Computed values

formula, case, theory, remark, "σ_peak (O K-edge absorption, 1st of 2 peaks) [Mb]", cross section at the 2nd of 2 maxima in the O K-edge NEXAFS [Mb]
amorphous-phase InGaZnO₄, "O atom (neighbours Ga at 1.88 Å (which has 4 O), Zn at 2.04 Å (4 O), In at 2.11 Å (5 O), Zn at 2.37 Å (4 O); 2.05 Å from the defect) at an O vacancy (charge +2; the missing O was bonded to 2 In and 2 Zn; nearest metals Zn at 2.1 Å, In at 2.3 Å, In at 2.4 Å, Zn at 2.6 Å and Ga at 3.2 Å), smeared by 1 eV, energy axis anchored to the peak position measured for ZnO", LAK with a full core hole on r2SCAN geometries, not checked against measurements; a learned potential made the glass, 1.03, 0.70